Computed values

Calculations on a (010)-oriented film of Sr5Si4 (~7 Å thick, outermost Sr replaced by La) with DFT-PBEsol yield an electron work function of 3.31 eV.

Calculations on a (11-20)-oriented film of SrPtAs (approximately 11 Å thick, indexed in the ordered unit cell, with Ba on the outermost Sr sites) with DFT-PBEsol yield an electron work function of 3.31 eV.

Calculations on the (110) surface of V2Pt3 (I4/mmm) (5.7 Å film) with r2SCAN+SOC yield an electron work function of 5.00 eV.

With DFT-PBEsol, we obtain for a (100)-oriented film of Ta4WC5 (approx. thickness: 14 Å, orientation: {211} (parent cubic basis), substitution: Hf for outermost Ta) an electron work function of 3.72 eV.